According to SCAN, an ultrathin sheet of molybdenum diselenide (MoSe<sub>2</sub>) has a CBM depth below vacuum of 3.96 eV.
At the DFT (PBEsol) level, an ultrathin sheet of chromium(III) chloride (CrCl<sub>3</sub>) (+3% equibiaxial in-plane strain) shows a CBM depth below vacuum of 4.93 eV.